First-principles data

LAK on r2SCAN geometries predicts that an O atom (bonded to 1 In and 3 Zn at 1.92 to 2.15 Å) in amorphous InGaZnO4 generated with a cooling rate of 3 K/ps (quenched sample no. 8, free of defects) (remark: such values missed their lab check; a learned potential made the glass) has a ¹⁷O quadrupole coupling C_Q (eQV_zz/h) of 0.98 MHz.